First-principles data

RuRhCoAl$_3$ (Amm2), (0 1 0) surface plane, 6.2 Å thick film | r²SCAN | workfunction: 4.77 eV
TaNb$_5$N$_6$ (P$\bar{6}$2m), (10$\bar{1}$0) surface plane, 13.3 Å thick film | GGA-PBE | workfunction: 4.05 eV
ordered NiGe$_{0.5}$Si$_{0.5}$ (P2$_1$), (0 0 1) surface plane, 9.1 Å thick film | GGA-PBE | workfunction: 4.63 eV
indium arsenide, slab cut parallel to the (001) plane, approx. thickness 14 Å, P instead of the outermost As | LDA | workfunction: 4.76 eV
LaCu$_2$In, slab cut parallel to the (110) plane, approx. thickness 7 Å, Sc instead of the outermost In | r²SCAN | workfunction: 2.91 eV
palladium (Fd$\bar{3}$m), (0 0 1) surface plane, 4.8 Å thick film | r²SCAN | workfunction: 4.88 eV; vs expt.: Pd (Fm-3m): work function = 5.22 eV (polycrystal, photoelectric effect)
ZrTiInN (P$\bar{6}$m2), (11$\bar{2}$0) surface plane, 8.0 Å thick film | GGA-PBE | workfunction: 3.38 eV
Co$_2$NiSi$_6$ (Immm), (1 0 0) surface plane, 7.6 Å thick film | LDA | workfunction: 5.17 eV
Zn, (10-10) film, about 12 Å thick, with Ga for the outermost Zn | GGA-PBEsol | workfunction: 3.93 eV
MnP-type platinum silicide, (0 1 0) surface plane, 3.6 Å thick film | GGA-PBEsol | workfunction: 5.05 eV; vs expt.: PtSi (Pnma): work function = 5.4 eV (300 K)
tantalum ditelluride (R$\bar{3}$m), free-standing 2D crystal, 3-layer stack | PBE+D3(BJ) | workfunction: 4.42 eV
B2 CoTi (Pm-3m), (110) surface, 6.3 Å film | vdW-DF2 | workfunction: 3.81 eV
WMoC (P2$_1$/c), (0 0 1) surface plane, 9.1 Å thick film | GGA-PBE | workfunction: 4.28 eV
Fe$_2$Mn (P$\bar{3}$m1), (0001) surface plane, 6.0 Å thick film | RPBE (remark: not the ground state; doubtful) | workfunction: 4.53 eV
LuLa (P$\bar{6}$m2), (11$\bar{2}$0) surface plane, 8.9 Å thick film | GGA-PBEsol | workfunction: 2.96 eV
LiSc (P4/mmm), (110) surface, 12.5 Å film | GGA-PBEsol | workfunction: 3.16 eV
CoCu (P$\bar{6}$m2), (11$\bar{2}$0) surface plane, 6.1 Å thick film | GGA-PBE | workfunction: 3.90 eV
GeSb$_2$Se$_2$Te$_2$, neutral Sb-on-Ge antisite in a sheet, simulation box of 28 atoms | r²SCAN (remark: doubtful) | workfunction: 3.95 eV
CrAu$_4$ (I4/m), (1 1 0) surface plane, 4.6 Å thick film | RPBE | workfunction: 4.66 eV
NbW$_2$Si$_6$ (Fmmm), (0 0 1) surface plane, 20.5 Å thick film | GGA-PBEsol | workfunction: 4.48 eV
Ta$_2$NbN$_3$ (Amm2), (0 1 0) surface plane, 4.4 Å thick film | GGA-PBE | workfunction: 4.10 eV
YNi, slab cut parallel to the (001) plane, ca. 11 Å thick | GGA-PBEsol | workfunction: 3.17 eV
Ti$_2$Ga (P6$_3$/mmc), (10$\bar{1}$0) surface plane, 15.5 Å thick film | vdW-DF-C09 | workfunction: 3.66 eV
fct CoPt, (1 0 1) surface plane, 10.9 Å thick film | LDA | workfunction: 5.58 eV